Simulation summary

Within HSE06 on r2SCAN geometries, an In atom (bonded to 5 O; 3.78 Å from the defect) at interstitial H (charge +1; as a hydroxyl; nearest metals Zn at 2.4 Å, Ga at 2.5 Å, In at 2.7 Å, Zn at 2.8 Å and Zn at 2.9 Å) in amorphous InGaZnO_x (In/Ga/Zn molar ratio 1/2/1) (remark: such values missed their lab check, which had only other elements; a learned potential made the glass) is found to have a C_Q(¹¹⁵In) of 311 MHz.

Within DFT-r2SCAN, an In atom (bonded to 5 O; 3.38 Å from the defect) at an O vacancy (charge +2; the missing O was bonded to 3 In; nearest metals In at 2.3 Å, In at 2.4 Å, In at 2.5 Å, Zn at 3.2 Å and In at 3.4 Å) in amorphous InGaZnO_x (In/Ga/Zn molar ratio 2/1/2) (remark: such values missed their lab check, which had only other elements; a learned potential made the glass; includes a lasting rearrangement of the glass) is found to have a C_Q(¹¹⁵In) of -289 MHz and a quadrupolar asymmetry parameter ηQ of 0.43.

Within LAK on r2SCAN geometries, an In atom (with a share of the trapped electrons; neighbours O at 2.16, 2.19, 2.26, 2.29 and 2.35 Å; nearest metal In at 2.75 Å; 2.08 Å from the defect) at an O vacancy (charge 0; the missing O was bonded to 4 In; nearest metals In at 1.8 Å, In at 2.1 Å, In at 2.3 Å, In at 2.7 Å and Ga at 3.7 Å) in amorphous In-Ga-O with In:Ga = 2:1 (remark: such values missed their lab check, which had only other elements; a learned potential made the glass) is found to have a C_Q(¹¹⁵In) of -250 MHz and a quadrupolar asymmetry parameter ηQ of 0.33.

Within LAK on r2SCAN geometries, an In atom (bonded to 5 O; 3.88 Å from the defect) at an O vacancy holding one H (charge -1; as H on metal; the missing O was bonded to 3 In and 1 Zn; nearest metals In at 1.9 Å, Zn at 2.2 Å, In at 2.3 Å, In at 2.5 Å and Ga at 3.2 Å) in amorphous In-Ga-Zn oxide (In:Ga:Zn = 4:1:1) (remark: such values missed their lab check, which had only other elements; a learned potential made the glass; it may ionize in a larger cell; metals trap two of the electrons, and in HSE06 such forms are almost never as stable as charge +1) is found to have a C_Q(¹¹⁵In) of 181 MHz.

An In atom (bonded to 5 O; 3.88 Å from the defect) at an O vacancy holding two H (charge +2; as one H on metal and a hydroxyl; the missing O was bonded to 4 In; nearest metals In at 1.9 Å, In at 2.0 Å, In at 2.4 Å, In at 2.6 Å and In at 3.3 Å) in amorphous In-Zn-O with In:Zn = 2:1 was studied in LAK on r2SCAN geometries (remark: such values missed their lab check, which had only other elements; a learned potential made the glass; includes a lasting rearrangement of the glass), where its C_Q(¹¹⁵In) equals 315 MHz.

Within HSE06 on r2SCAN geometries, an In atom (bonded to 5 O and 1 H; to 5 O without the defect; 2.26 Å from the defect) at an O vacancy holding one H (charge +1; as H on metal; the missing O was bonded to 4 In; nearest metals In at 2.2 Å, In at 2.3 Å, In at 2.3 Å, In at 2.4 Å and In at 3.6 Å) in amorphous In-Ga-O with In:Ga = 3:1 (remark: such values missed their lab check, which had only other elements; a learned potential made the glass) is found to have a C_Q(¹¹⁵In) of -343 MHz.

Within DFT-r2SCAN, an In atom (bonded to 5 O; 3.74 Å from the defect) at an O vacancy (charge +2; the missing O was bonded to 1 In and 2 Ga; nearest metals Ga at 1.7 Å, Ga at 1.8 Å, In at 2.1 Å, Ga at 2.9 Å and Ga at 3.2 Å) in amorphous In-Ga-O with In:Ga = 1:1 (remark: such values missed their lab check, which had only other elements; a learned potential made the glass; includes a lasting rearrangement of the glass; the sign means little, as η is near 1) is found to have a C_Q(¹¹⁵In) of -243 MHz and a quadrupolar asymmetry parameter ηQ of 0.92.

An In atom (bonded to 5 O; 3.73 Å from the defect) at an O vacancy holding two H (charge 0; as two H on metals; the missing O was bonded to 2 In and 2 Zn; nearest metals In at 2.0 Å, Zn at 2.0 Å, Zn at 2.2 Å, In at 2.7 Å and Ga at 3.3 Å) in amorphous InGaZnO4 (cooled at 3 K/ps) was studied in DFT-r2SCAN (remark: such values missed their lab check, which had only other elements; a learned potential made the glass), where its C_Q(¹¹⁵In) equals -193 MHz and its quadrupolar asymmetry parameter ηQ equals 0.38.

An In atom (bonded to 6 O; 2.73 Å from the defect) at interstitial H (charge -1; as a hydroxyl; nearest metals In at 2.6 Å, In at 2.7 Å, In at 2.7 Å, In at 3.0 Å and In at 3.1 Å) in amorphous In-Zn-O with In:Zn = 5:1 was studied in LAK on r2SCAN geometries (remark: such values missed their lab check, which had only other elements; a learned potential made the glass; it may ionize in a larger cell; metals trap two of the electrons, and in HSE06 such forms are almost never as stable as charge +1; includes a lasting rearrangement of the glass), where its C_Q(¹¹⁵In) equals -152 MHz.

An In atom (bonded to 6 O; 3.71 Å from the defect) at an O vacancy (charge 0; the missing O was bonded to 1 In and 2 Ga; nearest metals In at 1.6 Å, Ga at 1.8 Å, Ga at 2.1 Å, In at 2.9 Å and In at 3.6 Å) in amorphous InGaZnO_x (In/Ga/Zn molar ratio 2/3/1) was studied in LAK on r2SCAN geometries (remark: such values missed their lab check, which had only other elements; a learned potential made the glass), where its C_Q(¹¹⁵In) equals -179 MHz.

An In atom (bonded to 6 O; 2.85 Å from the defect) at interstitial H (charge +1; as a hydroxyl; nearest metals In at 2.6 Å, In at 2.7 Å, In at 2.8 Å, In at 2.9 Å and Ga at 3.1 Å) in amorphous InGaZnO_x (In/Ga/Zn molar ratio 4/2/3) was studied in DFT-r2SCAN (remark: such values missed their lab check, which had only other elements; a learned potential made the glass), where its C_Q(¹¹⁵In) equals 139 MHz and its quadrupolar asymmetry parameter ηQ equals 0.61.

Within DFT-r2SCAN, an In atom (bonded to 5 O; 3.67 Å from the defect) at an O vacancy (charge +2; the missing O was bonded to 2 In and 1 Ga; nearest metals In at 1.4 Å, In at 2.5 Å, Zn at 2.9 Å, Ga at 3.0 Å and Zn at 3.3 Å) in amorphous In-Ga-Zn oxide (In:Ga:Zn = 5:1:3) (remark: such values missed their lab check, which had only other elements; a learned potential made the glass; includes a lasting rearrangement of the glass) is found to have a C_Q(¹¹⁵In) of 246 MHz and a quadrupolar asymmetry parameter ηQ of 0.40.